Computed values

[GGA-PBE] IrNiSi2 (space group Pmn21): D(E) averaged from about 0.2 eV below to about 0.2 eV above EF = 0.182 states/eV per atom
[AM05] L10 FePt(110) surface, 3.8 Å slab: D(E) averaged from about 0.2 eV below to about 0.2 eV above EF = 0.980 states/eV per atom, spin polarisation in the vicinity of the Fermi level = -58.66 %, largest atomic spin magnetic moment = 3.164 Bohr magnetons
[GGA-PBE] CoCu(100) surface (space group C2/m), 4.1 Å slab: D(E) averaged from about 0.2 eV below to about 0.2 eV above EF = 0.965 states/eV per atom, spin polarisation in the vicinity of the Fermi level = -66.57 %, largest atomic spin magnetic moment = 1.776 Bohr magnetons
[DFT-LDA] As2CrFe (space group Pmc21) (remark: doubtful): D(E) averaged from about 0.2 eV below to about 0.2 eV above EF = 1.669 states/eV per atom
[WC] W (space group Im-3m): D(E) averaged from about 0.2 eV below to about 0.2 eV above EF = 0.468 states/eV per atom, mean Fermi velocity ⟨vF⟩ = 8.275 10⁵ m/s
[PW91] HfZrC2 (space group R-3m): D(E) averaged from about 0.2 eV below to about 0.2 eV above EF = 0.146 states/eV per atom
[GGA-PBE] Pt2SeTe3 (space group Cm), (010) surface, 4.0 Å film: D(E) averaged from about 0.2 eV below to about 0.2 eV above EF = 0.671 states/eV per atom
[GGA-PBEsol] GeSiTi (space group F222): D(E) averaged from about 0.2 eV below to about 0.2 eV above EF = 0.376 states/eV per atom